{"compound": "LaYNi4Si4", "space_group": "Cmmm", "method": "DFT-HSE06", "formation energy from the elements [eV per atom]": -0.8}
{"compound": "Sc3Zn", "space_group": "Pm-3m", "method": "MACE-MPA-0 (machine-learned potential)", "formation energy from the elements [eV per atom]": -0.1}
{"compound": "AlB2-type tantalum diboride", "method": "vdW-DF-C09", "formation energy from the elements [eV per atom]": -0.8, "experiment": "formation enthalpy = -209.2 kJ/mol, or -0.7227 eV/atom (hexagonal, 298 K)"}
{"compound": "InBi3STe5", "space_group": "Cm", "method": "PET-OMAD-S (machine-learned potential)", "remark": "doubtful: it includes the strain energy of another functional's geometry", "formation energy from the elements [eV per atom]": -0.2}